compound & system & method & remark & energy to press the molecule through the layer, relative to the gas [eV] \\
\hline
adsorbed SiH₂Cl₂ on the silicon-terminated (10-12) surface of TaSi₂ already bearing 3.9 N(CH₃)₂ per square nanometer & slab area 1.53 × 10⁻¹⁴ cm² per cell & rev-vdW-DF2 & a rough estimate, and no saddle & 0.40 \\
MoO₂Br₂ on Si-terminated tetragonal MoSi₂(112) with 5.6 preadsorbed I atoms per nm² & slab area 1.24 × 10⁻¹⁴ cm² per cell & optB88-vdW//rev-vdW-DF2 & the search may have missed a lower arrangement of the layer; a rough estimate, and no saddle & 0.11 \\
Sc(acac)3 adsorbed on Al/Sc-terminated Al3Sc(111) precovered with 2.5 CH3CH(CH2)CH3 per nm² & 2.03 nm² cell, acac: acetylacetonate & RPBE//rev-vdW-DF2 & a rough estimate, and no saddle & 0.68 \\
Mo(N(CH3)2)4 adsorbed on Mo(321) precovered with 3.0 N(CH3)2 per nm² & slab area 1.67 × 10⁻¹⁴ cm² per cell & r2SCAN+rVV10//rev-vdW-DF2 & a rough estimate, and no saddle & 0.76 \\
TiI4 adsorbed on Al-terminated Al3Ti(110) precovered with 3.6 CH3CH(CH2)CH3 per nm² & 1.4 nm² cell & RPBE//rev-vdW-DF2 & a rough estimate, and no saddle; the path's top lies elsewhere & 4.03 \\